First-principles data

Formula, Space group, Functional, Result, measured
monoclinic W(PO4)F, C2/c, r2SCAN+U, modulus of rigidity 22.6 GPa; elastic modulus 60.6 GPa; Poisson ratio 0.34; D_calc 5.24 g cm⁻³; bulk modulus B 60.7 GPa; Ranganathan–Ostoja-Starzewski anisotropy index 9.3, -
orthorhombic La12InGa5, Immm, r²SCAN, average volume of lanthanum atoms by Bader partitioning 31.2 Å3; average volume of indium atoms by Bader partitioning 50.2 Å3; average volume of gallium atoms by Bader partitioning 31.6 Å3, -
monoclinic Mo9O26, P2/c, r2SCAN+U, average volume of molybdenum atoms by Bader partitioning 9.2 Å3; average volume of oxygen atoms by Bader partitioning 15.1 Å3, -
orthorhombic Lu2Ni2In, Cmmm, r²SCAN, width of the hyperbolic region 0.00 eV; avg. Im ε_inter for λ from 800 to 2500 nm 34, -
monoclinic CrFe5, C2/m, r²SCAN, formation energy from the elements 0.05 eV/atom, -
TaNi6Zn5, Cmmm, r²SCAN, perceptual lightness L* 82; CIELAB a* 1; b* coordinate in CIELAB colour space 4; CIELAB chroma C* 4, -
CaCd3F8, Pm-3m, r²SCAN, average volume of calcium atoms by Bader partitioning 11.2 Å3; average volume of cadmium atoms by Bader partitioning 13.7 Å3; average volume of fluorine atoms by Bader partitioning 13.2 Å3, -
orthorhombic Ba2IrZn, Amm2, r²SCAN, computed band gap with SOC 0.00 eV, -
orthorhombic Sr2Au5Si3, Ibam, r²SCAN, computed energy band gap 0.00 eV, -
Y(OH)3, R-3, r²SCAN, convex hull distance ΔE_hull 19 meV atom⁻¹; cohesive energy 4.89 eV/atom; D_calc 3.22 g cm⁻³, Y(OH)3 (P63/m): density = 3.9 g/cm³
Y6C2O2N, C2/m, r²SCAN, bulk modulus B 121 GPa, -
orthorhombic LaMn2AmO6, Pmc21, r2SCAN+U, convex hull distance ΔE_hull 13 meV atom⁻¹; D_calc 8.02 g cm⁻³; formation energy with SOC -2.873 eV/atom, -